DFT results

indium(III) antimonide (InSb), (110) slab, 13.9 Å film; DFT-LDA; CBM depth below vacuum: 4.15 eV; vs experiment: electron affinity = 4.59 eV (single crystal, (110) face, photoelectric threshold minus gap)
NbSiAs (P4/nmm), (100) surface, 5.3 Å film; DFT (PBE); E_surf: 1.92 J/m^2
alpha-quartz BeF2 (P3121); GLLB-SC; computed Eg (direct): 14.84 eV
Sr2HfRuO6 (C2/m); r2SCAN meta-GGA; density of states N(E) averaged over approximately EF ± 0.4 eV: 0.249 states/eV per atom; spin polarization near the Fermi level: -99.42 %; largest atomic spin magnetic moment: 1.145 Bohr magnetons
L11 NiCu (10-10), 4.3 Å film; vdW-DF-C09 (remark: doubtful: it includes the strain energy of another functional's geometry); E_surf: 2.84 J/m^2
PtSTe, 2D form; DFT (PBEsol); computed band-gap energy: 0.85 eV
Ga3Al2As3Sb2 (100) (I-4m2), 4.2 Å film; DFT (PBE); mean NN distance: 2.484 Å; separation of the film's two opposite outermost atomic planes: 3.213 Å; minimum distance between any two atoms: 2.408 Å
C49 titanium disilicide (001), 8.8 Å film; revPBE; density of states N(E) averaged over approximately EF ± 0.2 eV: 0.333 states/eV per atom
caesium aluminate (CsAlO2) (Fd-3m), neutral O vacancy defect, 32-atom cell; DFT-LDA; mean outward NN displacement Δr around the defect: -0.168 Å; maximum host-atom displacement: 0.168 Å
hexagonal lanthanum(III) oxide (0001), 6.2 Å film; DFT (PBE); CBM depth below vacuum: 1.77 eV; vs experiment: La2O3 (P-3m1): electron affinity = 1.9 eV
In2AlSb3 (100) (I-4m2), 9.1 Å film; HSE06 hybrid DFT; CBM depth below vacuum: 3.68 eV
Pt4Ni4Ge3Si5 (Pm), Co atom occupying a Ni lattice site (next to 4 Pt and 6 Si), 1 in 8; DFT (PBEsol); lattice parameter along the a axis: 5.369 Å; lattice constant b: 3.503 Å; c lattice constant: 11.77 Å; doped-site bond distance d_avg, averaged over the 10 nearest neighbours: 2.547 Å; change in average atomic volume: -0.293 %
anti-NiAs-type niobium mononitride; SevenNet-0 (machine-learned potential); formation energy per atom: -1.00 eV/atom; vs experiment: NbN (phase not stated): formation enthalpy = -59 kcal/mol, or -1.28 eV/atom (298 K)
CoCrS2Br2 (Pmm2); HSE03; net magnetization: 0.50 μB per atom
Nb2O5 (Pmmn), (010) surface, 6.4 Å film; PW91; VBM depth below vacuum: 5.84 eV; vs experiment: Nb2O5 (phase not stated): ionisation energy = 7.79 eV
BeCdHgSe3 (P3m1), (11-20) surface, 6.1 Å film; HSE06 hybrid DFT; CBM depth below vacuum: 3.93 eV
orthorhombic magnesium germanium nitride (010) (Pna21), 13.2 Å film; DFT (PBEsol); mean NN distance: 1.888 Å; separation of the film's two opposite outermost atomic planes: 11.90 Å; minimum distance between any two atoms: 1.748 Å
Cs3RbBr2I2 (R-3m), neutral I vacancy defect, 32-atom cell, from the pure elements; DFT (PBE) (remark: doubtful: it includes the strain energy of another functional's geometry); formation energy: 3.56 eV
tin monocarbide (SnC) (Pnnm), (001) slab, 7.1 Å film; DFT (PBE); work function: 4.45 eV
ordered Ga0.5Al0.5N (P3m1); PBE+rVV10L; computed largest energy gap near the Fermi level: 2.715 eV; computed HOMO-LUMO gap: 2.715 eV
ordered Mg0.8Cd0.2S (I-4m2); PET-OMAD-S+D3(BJ) (machine-learned potential); volume: 22.3 Å³/atom
CaCdF4 (Pmmn); DFT (PBE); lattice parameter along the a axis: 3.878 Å; lattice constant b: 5.493 Å; c lattice constant: 7.777 Å; calculated density: 4.581 g/cc; mean NN distance: 2.375 Å; mean bond length at the Cd site for 8-fold coordination: 2.377 Å
wurtzite AlAs (P63mc), (10-10) surface, 10.4 Å film; r2SCAN meta-GGA; mean NN distance: 2.414 Å; separation of the film's two opposite outermost atomic planes: 8.560 Å; minimum distance between any two atoms: 2.346 Å
3R-tungsten disulphide (R3m), 2D form, 2 layers; DFT-LDA; harmonic average of the effective mass of holes over crystal directions: 0.782 m₀
ZrTi2N3 (10-10) (P-3m1), 10.6 Å film; DFT (PBEsol); density of states N(E) averaged over approximately EF ± 0.2 eV: 0.486 states/eV per atom
ThCo2Sn2 (P4/nmm), (100) surface, 8.8 Å film; DFT (PBEsol); density of states N(E) averaged over approximately EF ± 0.2 eV: 0.858 states/eV per atom; largest atomic spin magnetic moment: 0.000 Bohr magnetons
Zn2SSe (R3m), Bi substituting for Zn (next to 3 S and 1 Se), 1 in 14; PBE+D3; total spin magnetic moment of the cell: 1 Bohr magnetons; largest atomic spin magnetic moment: 0.234 Bohr magnetons
PdAuSn8 (010) (C222), 17.7 Å film; RPBE (remark: doubtful: it includes the strain energy of another functional's geometry); E_surf: 0.26 J/m^2
ordered Ge0.5Si0.5O2 (010) (P21/c), 4.4 Å film; PBE0+D3(BJ); computed Eg (direct): 5.585 eV
TiNb2Co4Al5 (Pm); optB88-vdW; density of states N(E) averaged over approximately EF ± 0.4 eV: 0.786 states/eV per atom
NbW6 (Fmmm); PET-MAD-S 1.6 (machine-learned potential); volume: 16.2 Å³/atom
LiAc4HgGe2 (R-3m), Al substituting for Hg, 1 in 4; r2SCAN meta-GGA (remark: doubtful: the cells may differ in a second way, such as a distortion that only some of them made, so their differences needn't come from the stated change); density of states N(E) averaged over approximately EF ± 0.4 eV: 0.640 states/eV per atom